Relaxed structures from a DFT study of one O2 molecule on free-standing monolayer 1H-MoS2 with two S vacancies, one in each face and as close as they can be

They can include metastable forms, forms that only their symmetry keeps from distorting, and reference structures, such as a clean host or a free molecule. Many lattices were held, and may come from another functional. Learned potentials proposed many of the starting structures, and made any amorphous part.

A sheet (27 Mo, 2 O and 52 S atoms, net moment 2 μB), relaxed in r2SCAN+rVV10:
81
Lattice="14.2902 8.2505 0 -14.2902 8.2505 0 0 0 17" pbc="T T F"
S -1.539 2.633 5.716
S 1.542 2.632 5.717
S -4.752 2.744 5.716
S -9.558 5.517 5.722
S -6.357 5.502 5.72
S -3.164 5.467 5.719
S 0.001 5.461 5.721
S 3.166 5.467 5.718
S 6.358 5.501 5.718
S -4.762 8.247 5.722
S -1.586 8.241 5.72
S 1.589 8.241 5.72
S 4.763 8.248 5.721
S -11.237 8.266 5.717
S -7.969 8.254 5.718
S 7.969 8.255 5.716
S 11.238 8.266 5.713
S -9.537 10.991 5.716
S -6.344 11.001 5.719
S -3.153 11.021 5.717
S 0.002 11.012 5.717
S 3.155 11.023 5.719
S 6.345 11.003 5.72
S -4.731 13.767 5.718
S -1.51 13.847 5.715
S 1.513 13.848 5.717
Mo -3.153 3.621 7.273
Mo 0.001 3.6 7.273
Mo 3.156 3.621 7.273
Mo -6.348 3.664 7.274
Mo -11.169 6.448 7.273
Mo -7.957 6.423 7.275
Mo -4.756 6.404 7.276
Mo -1.583 6.394 7.275
Mo 1.586 6.394 7.275
Mo 4.758 6.404 7.274
Mo 7.959 6.422 7.272
Mo -12.868 9.069 7.27
Mo 12.869 9.069 7.267
Mo -9.573 9.169 7.273
Mo -6.362 9.165 7.275
Mo -3.168 9.175 7.275
Mo 0.001 9.168 7.275
Mo 3.17 9.176 7.275
Mo 6.364 9.165 7.274
Mo 9.574 9.169 7.27
Mo -7.94 11.913 7.273
Mo -4.746 11.928 7.272
Mo 4.748 11.929 7.275
Mo -1.56 11.955 7.272
Mo 1.561 11.956 7.274
Mo -3.12 14.698 7.269
Mo 0.001 14.859 7.268
S -1.537 2.628 8.827
S 1.541 2.63 8.826
S -9.56 5.519 8.827
S -6.357 5.501 8.83
S -3.163 5.466 8.831
S 0.001 5.458 8.827
S 3.166 5.466 8.83
S 6.359 5.501 8.828
S -4.762 8.249 8.829
S -1.586 8.241 8.83
S 1.588 8.241 8.83
S 4.765 8.248 8.828
S -11.239 8.267 8.826
S -7.971 8.256 8.83
S 7.973 8.255 8.828
S 11.239 8.267 8.822
S -9.538 10.991 8.83
S -6.344 11.004 8.829
S -3.152 11.024 8.829
S 0 11.013 8.831
S 3.154 11.024 8.831
S 6.346 11.003 8.83
S 9.54 10.99 8.83
S -4.729 13.769 8.824
S -1.509 13.85 8.824
S 1.509 13.853 8.828
O -13.902 8.363 11.058
O 13.552 7.943 11.287

A sheet (27 Mo, 2 O and 52 S atoms), relaxed in r2SCAN+rVV10:
81
Lattice="14.2902 8.2505 0 -14.2902 8.2505 0 0 0 17" pbc="T T F"
S -4.755 2.746 6.941
S -1.565 2.682 6.946
S 1.566 2.682 6.946
S 4.755 2.746 6.941
S -9.547 5.513 6.941
S -6.355 5.503 6.943
S -3.169 5.478 6.945
S 0 5.476 6.943
S 3.169 5.479 6.944
S 6.356 5.502 6.942
S 9.547 5.512 6.94
S -4.763 8.25 6.946
S -1.587 8.245 6.944
S 1.587 8.245 6.943
S -11.185 8.266 6.945
S -7.961 8.256 6.944
S 4.763 8.251 6.944
S 7.961 8.256 6.942
S 11.185 8.265 6.944
S -6.347 11.003 6.942
S -3.16 11.016 6.943
S 0 11.009 6.94
S 3.16 11.017 6.942
S 6.348 11.004 6.942
S -1.54 13.804 6.944
S 1.54 13.805 6.944
O 0 0.001 7.318
Mo -1.47 0.848 8.501
Mo 1.469 0.849 8.502
Mo -3.161 3.637 8.501
Mo 0 3.633 8.502
Mo 3.162 3.637 8.501
Mo -6.349 3.666 8.499
Mo 6.35 3.666 8.499
Mo -11.144 6.434 8.5
Mo -7.953 6.422 8.5
Mo -4.76 6.409 8.5
Mo -1.584 6.402 8.501
Mo 1.585 6.403 8.501
Mo 4.76 6.41 8.499
Mo 7.953 6.422 8.498
Mo 11.144 6.434 8.499
Mo -9.56 9.17 8.5
Mo -6.36 9.168 8.5
Mo -3.171 9.174 8.5
Mo 0 9.169 8.5
Mo 3.171 9.175 8.499
Mo 6.36 9.168 8.498
Mo 9.56 9.17 8.499
Mo -4.753 11.927 8.499
Mo -1.569 11.944 8.499
Mo 1.569 11.945 8.499
Mo 4.753 11.928 8.499
Mo 0 14.804 8.5
O -0.001 -0.001 9.684
S -4.756 2.745 10.059
S -1.566 2.682 10.057
S 1.567 2.682 10.057
S 4.757 2.746 10.06
S -9.547 5.512 10.058
S -6.356 5.502 10.057
S -3.17 5.479 10.058
S 0.001 5.477 10.06
S 3.17 5.479 10.057
S 6.356 5.503 10.056
S 9.546 5.512 10.057
S -1.587 8.246 10.057
S 1.588 8.246 10.057
S -11.185 8.265 10.056
S -7.961 8.256 10.056
S -4.764 8.251 10.054
S 4.764 8.251 10.053
S 7.96 8.256 10.055
S 11.184 8.264 10.056
S -6.347 11.003 10.056
S -3.161 11.017 10.056
S 0 11.01 10.059
S 3.16 11.017 10.055
S 6.347 11.004 10.056
S -1.541 13.803 10.055
S 1.54 13.804 10.055

A sheet (27 Mo, 2 O and 52 S atoms, net moment 2 μB), relaxed in r2SCAN+rVV10:
81
Lattice="14.2902 8.2505 0 -14.2902 8.2505 0 0 0 17" pbc="T T F"
S -1.53 2.64 5.63
S 1.551 2.64 5.631
S -4.742 2.749 5.629
S 4.762 2.749 5.63
S -9.549 5.524 5.634
S -6.347 5.509 5.633
S -3.155 5.475 5.631
S 0.01 5.468 5.634
S 3.176 5.476 5.631
S 6.369 5.509 5.632
S 9.57 5.525 5.633
S -1.577 8.249 5.632
S 1.598 8.249 5.632
S -11.229 8.273 5.631
S -7.96 8.263 5.631
S -4.753 8.256 5.634
S 4.774 8.257 5.634
S 7.982 8.263 5.63
S 11.249 8.274 5.629
S -6.335 11.011 5.632
S -3.143 11.031 5.63
S 0.011 11.019 5.629
S 3.165 11.03 5.631
S 6.356 11.01 5.632
S -1.5 13.855 5.629
S 1.522 13.855 5.63
Mo -1.411 0.825 7.182
Mo 1.431 0.827 7.184
Mo -3.144 3.629 7.186
Mo 0.01 3.608 7.186
Mo 3.165 3.63 7.186
Mo -6.338 3.671 7.187
Mo 6.36 3.671 7.187
Mo -7.948 6.43 7.188
Mo -4.746 6.412 7.187
Mo -1.574 6.402 7.187
Mo 1.595 6.402 7.187
Mo 4.768 6.412 7.187
Mo 7.97 6.43 7.186
Mo -11.16 6.455 7.186
Mo 11.181 6.455 7.184
Mo -9.565 9.176 7.187
Mo -6.353 9.173 7.187
Mo -3.158 9.184 7.187
Mo 0.011 9.176 7.187
Mo 3.18 9.183 7.187
Mo 6.375 9.173 7.187
Mo 9.586 9.177 7.185
Mo -4.736 11.937 7.186
Mo 4.758 11.936 7.187
Mo -1.55 11.963 7.185
Mo 1.571 11.963 7.186
Mo 0.01 14.866 7.182
S -1.529 2.636 8.74
S 1.55 2.638 8.74
S -4.74 2.748 8.743
S 4.762 2.749 8.744
S -9.55 5.525 8.74
S -6.347 5.509 8.742
S -3.154 5.473 8.743
S 0.01 5.467 8.74
S 3.176 5.475 8.743
S 6.369 5.51 8.742
S 9.572 5.526 8.739
S -1.576 8.249 8.742
S 1.598 8.249 8.742
S -11.231 8.274 8.74
S -7.961 8.264 8.743
S -4.752 8.256 8.74
S 4.775 8.257 8.74
S 7.984 8.263 8.743
S 11.251 8.274 8.738
S -6.334 11.011 8.742
S -3.142 11.033 8.742
S 0.01 11.021 8.743
S 3.164 11.031 8.743
S 6.356 11.01 8.742
S -1.499 13.857 8.738
S 1.519 13.857 8.739
O 0.135 0.085 10.746
O 13.51 7.812 11.371

A sheet (27 Mo, 2 O and 52 S atoms, net moment 2 μB), relaxed in r2SCAN+rVV10:
81
Lattice="14.2902 8.2505 0 -14.2902 8.2505 0 0 0 17" pbc="T T F"
S -1.531 2.639 5.673
S 1.549 2.637 5.674
S -4.743 2.748 5.672
S 4.761 2.748 5.671
S -9.552 5.524 5.677
S -6.349 5.509 5.675
S -3.156 5.473 5.674
S 0.009 5.466 5.677
S 3.174 5.473 5.673
S 6.367 5.508 5.674
S 9.568 5.523 5.676
S -1.578 8.247 5.675
S 1.596 8.247 5.675
S -11.231 8.272 5.674
S -7.962 8.262 5.673
S -4.754 8.255 5.677
S 4.772 8.255 5.676
S 7.979 8.261 5.672
S 11.247 8.272 5.672
S -6.336 11.009 5.674
S -3.145 11.029 5.673
S 0.009 11.018 5.673
S 3.162 11.03 5.673
S 6.353 11.01 5.674
S -1.502 13.853 5.673
S 1.52 13.854 5.674
Mo -1.413 0.824 7.226
Mo 1.43 0.825 7.228
Mo -3.146 3.627 7.23
Mo 0.01 3.606 7.229
Mo 3.163 3.627 7.228
Mo -6.34 3.67 7.229
Mo 6.358 3.67 7.229
Mo -7.95 6.429 7.229
Mo -4.748 6.41 7.23
Mo -1.575 6.4 7.23
Mo 1.593 6.4 7.23
Mo 4.766 6.41 7.229
Mo 7.967 6.429 7.229
Mo -11.162 6.454 7.229
Mo 11.179 6.453 7.228
Mo -9.566 9.175 7.228
Mo -6.355 9.172 7.229
Mo -3.16 9.182 7.23
Mo 0.009 9.174 7.23
Mo 3.178 9.183 7.23
Mo 6.372 9.172 7.229
Mo 9.583 9.175 7.228
Mo -4.738 11.935 7.229
Mo 4.755 11.935 7.23
Mo -1.552 11.961 7.229
Mo 1.569 11.962 7.23
Mo 0.008 14.864 7.227
S -1.53 2.634 8.784
S 1.55 2.636 8.783
S -4.743 2.747 8.786
S 4.76 2.748 8.785
S -9.552 5.525 8.782
S -6.349 5.508 8.785
S -3.156 5.472 8.786
S 0.009 5.465 8.782
S 3.175 5.473 8.785
S 6.367 5.508 8.784
S 9.569 5.524 8.782
S -1.578 8.247 8.785
S 1.596 8.247 8.785
S -11.23 8.273 8.783
S -7.963 8.262 8.785
S -4.755 8.255 8.783
S 4.772 8.255 8.782
S 7.98 8.261 8.785
S 11.248 8.273 8.781
S -6.337 11.009 8.784
S -3.145 11.03 8.786
S 0.009 11.019 8.787
S 3.162 11.03 8.786
S 6.354 11.009 8.784
S -1.501 13.856 8.783
S 1.518 13.857 8.784
O -13.992 8.317 10.901
O 13.501 7.948 11.329
